First-principles data

compound & case & method & remark & result \\
\hline
adsorbed CH3CH2O on Mo(110) with preadsorbed CH2CHCHCH2 at 1.8 per nm² & supercell area of 1.12 nm² & optB88-vdW//rev-vdW-DF2 & the same calculation in rev-vdW-DF2 missed its lab check on clean surfaces; the layer has a lower arrangement that the search missed & formation energy referenced to gas-phase CH4, H2O and H2 -0.18 eV; adsorption energy difference from the bare surface (positive if weaker) 0.09 eV \\
interstitial H near the interface of amorphous HfO2 on amorphous SiO2 & 1.8 Å into the amorphous HfO2 from interface 1, bonded to 1 O at charge +1, bonded to 2 Hf at charge -1, Fermi level at the VBM of amorphous HfO2, against H2 molecules & HSE06 & one site in one model; the H stays a proton, with its electrons on the stack's own atoms; not converged with the cell's size; not checked against measurements & formation energy (q = 0) 1.69 eV \\
interstitial H near the interface of SiO2 on Si0.75Ge0.25(110) strained to Si & 4.3 Å into the amorphous SiO2 from interface 1, bonded to 1 Si at charge +1, bonded to 1 Si at charge -1, Fermi level at the VBM of Si0.75Ge0.25, against H2 molecules & r²SCAN & one site in one model; its rebonding leaves an atom further out short of a bond; not checked against measurements & formation energy (q = +1) 0.87 eV; formation energy (q = -1) 1.30 eV \\
C2H5 adsorbed on Rh(111) with an I precoverage of 5.0 nm⁻² & supercell area of 1.01 nm² & r2SCAN+rVV10//rev-vdW-DF2 & the same calculation in rev-vdW-DF2 missed its lab check on clean surfaces; the slab's lower magnetic state isn't used & formation energy referenced to gas-phase CH4 and H2 1.57 eV; adsorption energy difference from the bare surface (positive if weaker) 0.62 eV \\